DFT results

| formula | space group | method | remark | E_f [eV/atom] |
|---|---|---|---|---|
| chromium ditelluride | Pnnm, orthorhombic | PET-OMat-S (machine-learned potential) | not the ground state | -0.2 |